Simulation summary

According to DFT-r2SCAN, cubic SrTiO$_3$ (Pm-3m) doped with La on 3.7% of the Sr sites (6.2×10²⁰ cm⁻³) (periodic array of neutral dopants, at the undoped r2SCAN lattice, no spin-orbit coupling) (remark: the same calculation in HSE06 missed its lab check; forms that distort the whole host were lower) has a Fermi energy referenced to the VBM of 2.461 eV, an optical (conductivity) effective mass of electrons of 0.726 mₑ and a Drude plasma frequency of 1.09 eV.
According to HSE06 on r2SCAN geometries, wurtzite CdS (P63mc) with Br on 6.25% of the S sites (1.2×10²¹ cm⁻³) (periodic array of neutral dopants, at the undoped r2SCAN+rVV10 lattice, no spin-orbit coupling) (remark: this method missed its lab check) has a Fermi energy referenced to the VBM of 3.432 eV, a blue shift of the absorption edge of 1.475 eV, an optical (conductivity) effective mass of electrons of 0.476 mₑ and a Drude plasma frequency of 1.90 eV.
According to TASK on r2SCAN geometries, ZnO (P63mc) with I on 1.39% of the O sites (5.9×10²⁰ cm⁻³) (periodic array of neutral dopants, at the undoped r2SCAN lattice, no spin-orbit coupling) (remark: the same calculation in HSE06 missed its lab check) has a Fermi energy referenced to the VBM of 2.836 eV, a blue shift of the absorption edge of 0.863 eV, an optical (conductivity) effective mass of electrons of 0.396 mₑ and a Drude plasma frequency of 1.43 eV.
According to LAK on r2SCAN geometries, cubic BN (F-43m) with Sn on 1.56% of the B sites (1.3×10²¹ cm⁻³) (periodic array of neutral dopants, at the undoped r2SCAN lattice, no spin-orbit coupling) (remark: the same calculation in HSE06 missed its lab check) has a Fermi energy referenced to the VBM of 5.845 eV, an optical (conductivity) effective mass of electrons of 0.450 mₑ and a Drude plasma frequency of 2.02 eV.
According to DFT-r2SCAN, ZnO (P63mc) with Lu on 1.39% of the Zn sites (5.9×10²⁰ cm⁻³) (periodic array of neutral dopants, at the undoped r2SCAN lattice, no spin-orbit coupling) (remark: the same calculation in HSE06 missed its lab check) has a Fermi energy referenced to the VBM of 2.108 eV, a blue shift of the absorption edge of 0.963 eV, an optical (conductivity) effective mass of electrons of 0.397 mₑ and a Drude plasma frequency of 1.43 eV.